Computed values

| Crystal | Space group | System | Functional | Density of states within about 0.2 eV of the Fermi energy [states/eV per atom] |
|---|---|---|---|---|
| LaHg₂(112̄0) surface | P6/mmm | 7.5 Å thick | r2SCAN+D4 | 0.840 |
| ZrTiN2 | R-3m | (11-20) surface, 4.7 Å film | GGA-PBE | 0.552 |